Within DFT-PBEsol, DyGaH4F2 in I4/mmm is found to have an E_f of -1.09 eV/atom.
NbSn2 in I4/mmm was studied in DFT-r2SCAN, where its E_f equals -0.05 eV/atom.
CoFe in P-3m1 was studied in PET-OMat-S (machine-learned potential), where its E_f equals -0.04 eV/atom.
Al2O7Ti2 in No. 12 was studied in DFT (LDA) (remark: doubtful: it includes the strain energy of another functional's geometry), where its E_f equals -3.28 eV/atom.
AuCu4Mg3Zn in No. 42 was studied in optB86b-vdW (remark: doubtful: it includes the strain energy of another functional's geometry), where its E_f equals -0.14 eV/atom.
Within DFT-PBEsol, AsCuGa2S2 in No. 119 is found to have an E_f of -0.48 eV/atom.
S7Si2Y2 in No. 12 was studied in MACE-MPA-0 (machine-learned potential), where its E_f equals -1.16 eV/atom.
La2Ni4AuSi3 in P-4m2 was studied in rSCAN (remark: doubtful: it includes the strain energy of another functional's geometry), where its E_f equals -0.66 eV/atom.
Within DFT-HSE06, SiTi2 in No. 140 is found to have an E_f of -0.75 eV/atom.
Within PET-OMat-S (machine-learned potential), CFeLaN in No. 129 is found to have an E_f of -0.61 eV/atom.
Within MACE-MPA-0 (machine-learned potential), Ba3O2P2Te6 in No. 164 is found to have an E_f of -1.26 eV/atom.
Cl6Cs3Rh in No. 148 was studied in DFT-r2SCAN, where its E_f equals -1.72 eV/atom.
S6Se4Sn3Ti2 in No. 156 was studied in r2SCAN+D3(BJ), where its E_f equals -0.87 eV/atom.
CNNaO in No. 63 was studied in TPSS (remark: doubtful: it includes the strain energy of another functional's geometry), where its E_f equals -0.20 eV/atom.
Within TM, Cd4STe3 in P3m1 is found to have an E_f of -0.37 eV/atom.
Within r2SCAN+D3(BJ), Al2CuGeO6 in No. 164 is found to have an E_f of -2.18 eV/atom.
Al2CrFe2Ir2Ti in No. 115 was studied in SevenNet-l3i5 (machine-learned potential) (remark: not the ground state), where its E_f equals -0.54 eV/atom.
Within DFT-PBEsol, Au3Co2Fe2Ni5 in No. 8 is found to have an E_f of 0.07 eV/atom.
Within OFR2, CsRb2Au3Sb2 in R-3m (remark: doubtful: it includes the strain energy of another functional's geometry) is found to have an E_f of -0.49 eV/atom.
In2AsPO6 in R3m was studied in DFT-r2SCAN, where its E_f equals -1.66 eV/atom.
CrNi6Ta in No. 25 was studied in PET-OMat-S (machine-learned potential), where its E_f equals -0.17 eV/atom.
Within DFT-PBEsol, AlNiPtTi in No. 216 is found to have an E_f of -0.81 eV/atom.
Co5PtTiW in No. 25 was studied in PET-OMat-S (machine-learned potential), where its E_f equals -0.26 eV/atom.
LaSc3O6 in R-3 was studied in DFT-r2SCAN, where its E_f equals -3.70 eV/atom.
Within DFT-PBEsol, AgAl3Fe2 in No. 123 is found to have an E_f of -0.29 eV/atom.
Within BLYP, CdMg5 in No. 38 is found to have an E_f of -0.05 eV/atom.
CdZn2STe2 in C222 was studied in DFT (LDA) (remark: doubtful: it includes the strain energy of another functional's geometry), where its E_f equals -0.32 eV/atom.
Al2CoFeMn2Ni2 in No. 115 was studied in TM (remark: doubtful: it includes the strain energy of another functional's geometry), where its E_f equals -0.37 eV/atom.
AsBiCa2Cd in No. 36 was studied in DFT-HSE06, where its E_f equals -0.89 eV/atom.
BrNiSe in No. 12 was studied in rev-vdW-DF2, where its E_f equals -0.39 eV/atom.
CdGeO3 perovskite in Pnma was studied in MACE-MPA-0 (machine-learned potential), where its E_f equals -1.49 eV/atom.
AgAl3NiRh in No. 38 was studied in BEEF-vdW, where its E_f equals -0.53 eV/atom.